Ti₅Ge₄ (#62), Al at an interstitial site by r2SCAN (remark: with the framework broken) => binding energy of one added Al atom -3.08 eV
LiCaIr₄Ge₄(001) surface (#123) by r2SCAN => surface energy 0.47 J/m²
Sr₂PdGa(0001) surface (#160) by r2SCAN+rVV10 => surface energy 0.32 J/m²
Ag₁₆Hg₈Sn₇MoSe₃₂ (#8) by r2SCAN+rVV10 (remark: the magnetic order is undecided) => net moment 0.03 μB per atom
ordered Hf₀.₂₅Zr₀.₇₅O₂ (#1) by DD-r2SCANH with spin-orbit coupling => theoretical band gap 6.22 eV
NiRh₃Zn₄(104) surface (#123), no spin by r2SCAN => surface energy 1.87 J/m²
YZrNi₂ (#51) by r2SCAN => energy of formation -0.36 eV per atom
CaAu₃Sn₂ (#12) by HSE06 => theoretical band gap 0.00 eV